Simulation summary

| formula | space group | theory | remark | ω_max(Γ) [cm^-1] |
|---|---|---|---|---|
| WIrO4 | Cmmm, No. 65 | CHGNet 0.3.0 (machine-learned potential) | doubtful: it relaxed to a cell whose proportions differ from the given one's by over 8%; without LO-TO splitting | 567 |
| In2AlAs2Sb | Imm2, No. 44 | DFT (PBE) | without LO-TO splitting | 320 |
| InCu2Sb | P-6m2 | AM05 | without LO-TO splitting | 245 |
| ordered Mg0.8Zn0.2O | C2/m, No. 12 | rigid-ion Morse (force field) | without LO-TO splitting | 665 |
| ZrMoN2 | P-6m2, No. 187 | PET-MAD-S 1.6 (machine-learned potential) | without LO-TO splitting | 625 |
| AgTiGe | P-62m | PET-OMat-S (machine-learned potential) | without LO-TO splitting | 226 |
| In3Ga2P3As2 | Imm2, No. 44 | DFT-LDA | without LO-TO splitting | 345 |
| NbMo2 | Fmmm, No. 69 | SevenNet-0 (machine-learned potential) | without LO-TO splitting | 198 |